{"compound": "bare α-quartz SiO2(0001), closed by siloxane bridges", "system": "band of the Hf-N stretch of N bonded to two C and Hf (mixed with the torsion of CH3 bonded to C; one mode per cell) at the reacting site after the step Hf(NEtMe)4 → Hf(NEtMe)3* + NEtMe*, 1.4 nm² cell", "method": "r²SCAN+rVV10", "remark": "the product may have lower forms", "mean bond length ⟨r⟩ of the stretching bonds [angstrom]": 2.053, "Cartesian harmonic force constant k coupling the two atoms along their bond [eV/Å²]": 16.8, "fraction of the band's vibrational character from the assigned motion [%]": 28}
{"compound": "clean 2×1-reconstructed Si(001) surface", "system": "band of the Si-C stretch of CH3 bonded to Si (mixed with the wag of SiH2 bonded to C and Si; one mode per cell) at the reacting site after the step SiH3CH3(g) → SiH2CH3* + H* (at the two atoms of one dimer (bare Si and bare Si)), 2.4 nm² per periodic cell", "method": "DFT (PBEsol)", "remark": "the product may have lower forms", "mean bond length ⟨r⟩ of the stretching bonds [angstrom]": 1.874}